Calculated properties

bare wurtzite ZnO(10-10), surface Zn atom (bonded to 3 O, and to O of the adsorbate; 0.1 Å above the adsorbate-free surface's top heavy atom; one of 2 alike) beside the adsorbed product of the step MoO2Cl* → MoO2* + Cl* (earlier: MoO2Cl2 dissociates at its bond to Cl), coverage 0.75 per nm²
functional: r2SCAN ΔSCF on r2SCAN+rVV10 geometries
remark: its lab check passed, but had no case like this; the product may have lower forms
XPS chemical shift of Zn 2p3/2 from the substrate component: -0.07 eV
initial-state component of the Zn 2p3/2 binding energy shift with respect to the substrate line: -0.11 eV
relaxation contribution to the Zn 2p3/2 chemical shift with respect to the substrate peak: 0.04 eV

pristine surface of amorphous InGaZnO4, surface Zn atom (bonded to 3 O, and to C and Zn of the adsorbate; 1.5 Å below the adsorbate-free surface's top heavy atom) beside intact adsorbed ZnMe2, coverage 0.86 per nm²
functional: r2SCAN ΔSCF on r2SCAN+rVV10 geometries
remark: its lab check passed, but had no case like this; one small patch, and a learned potential made the glass; at best metastable, as a reacted form is lower
XPS chemical shift of Zn 2p3/2 from the substrate component: 0.33 eV
initial-state component of the Zn 2p3/2 binding energy shift with respect to the substrate line: 0.41 eV
relaxation contribution to the Zn 2p3/2 chemical shift with respect to the substrate peak: -0.08 eV